Within r2SCAN+rVV10 with HSE06 band edges, I41/a BaWO4(001) on Pm-3m LaAlO3(110) is found to have a valence offset (film less substrate) of -1.92 eV and a conduction offset (film less substrate) of -0.58 eV.
Within r2SCAN+rVV10 with HSE06 band edges, InAs(110) (F-43m) on a CaF2(110) (Fm-3m) substrate is found to have a valence offset (film less substrate) of 5.84 eV and a conduction offset (film less substrate) of -3.36 eV.
Within r2SCAN+rVV10 with HSE06 band edges, ZrSe3(001) (P21/m) on a MgSe2(110) (Pa-3) substrate is found to have a valence offset (film less substrate) of 0.17 eV and a conduction offset (film less substrate) of -1.55 eV.
Ag3PS4(100) (Pmn21) on a ThNiSn(100) (F-43m) substrate was studied in r2SCAN+rVV10 with HSE06 band edges, where its valence offset (film less substrate) equals -1.06 eV and its conduction offset (film less substrate) equals 1.01 eV.